Simulation summary

- lanthanum platinum germanide La₃Pt₄Ge₄ in Immm, orthorhombic: DFT (r2SCAN) germanium 4s occupation number per atom 1.4, occupied Ge 4s band center relative to the Fermi level -9.04 eV, germanium 4p occupation number per atom 2.9, occupied Ge 4p band center relative to the Fermi level -3.25 eV